{"compound": "rock-salt PbSe", "space_group": "Fm-3m", "system": "(110) surface, 6.6 Å film", "method": "PBE", "surface energy [J/m²]": 0.51}
{"compound": "NaHg2(10-10) surface", "space_group": "P6/mmm", "system": "d_slab = 17.9 Å", "method": "LDA", "remark": "doubtful: it includes the strain energy of another functional's geometry", "surface energy [J/m²]": 0.75}